Computed values

## RbLiCl2 (Cmcm)
r2SCAN0 results
net magnetic moment μ: 0.00 Bohr magnetons per atom

## Na4CuF6 (P-1)
r2SCAN results
remark: the magnetic order is undecided
net magnetic moment μ: 0.09 Bohr magnetons per atom

## AsF5 (P63/mmc)
r2SCAN+D4 results
net magnetic moment μ: 0.00 Bohr magnetons per atom

## orthorhombic cobalt monogermanide (No. 62)
r2SCAN results
net magnetic moment μ: 0.00 Bohr magnetons per atom

## monoclinic Lu$_{8}$Na$_{3}$K$_{3}$O$_{15}$ (No. 12)
r2SCANh results
net magnetic moment μ: 0.00 Bohr magnetons per atom

## MgSn(BO3)2 (R-3)
PBE0 results
net magnetic moment μ: 0.00 Bohr magnetons per atom

## orthorhombic Mn$_{4}$KNCl$_{6}$ (No. 28)
r2SCAN+U results
net magnetic moment μ: 0.00 Bohr magnetons per atom

## K4BeSb2 (R-3m)
HSE06 results
net magnetic moment μ: 0.00 Bohr magnetons per atom

## K1 Mn1 O2 (Pmn2₁, no. 31)
PBEsol results
net magnetic moment μ: 0.00 Bohr magnetons per atom

## NiCoSe2 (P-4m2)
r2SCAN results
net magnetic moment μ: 0.00 Bohr magnetons per atom

## monoclinic SnFeAg$_{2}$S$_{4}$ (No. 6)
r2SCAN+rVV10 results
net magnetic moment μ: 0.00 Bohr magnetons per atom

## CaCrO3 (Pnma)
PBE results
net magnetic moment μ: 0.00 Bohr magnetons per atom

## monoclinic Cd$_{3}$NaKO$_{4}$ (No. 8)
r2SCAN results
net magnetic moment μ: 0.00 Bohr magnetons per atom

## Cs2LiNbS4 (Fddd)
r2SCAN+rVV10 results
net magnetic moment μ: 0.00 Bohr magnetons per atom

## tetragonal potassium alanate (No. 141)
HSE06 results
net magnetic moment μ: 0.00 Bohr magnetons per atom

## BaCu2H (P3m1)
r2SCAN results
net magnetic moment μ: 0.00 Bohr magnetons per atom